At the vdW-DF-cx level, AgAuNi10 [C2/m] (remark: doubtful: it includes the strain energy of another functional's geometry) shows a ΔH_mix relative to AuNi5 (Cmmm) and AgNi5 (Cmmm) of -2.201 meV/atom.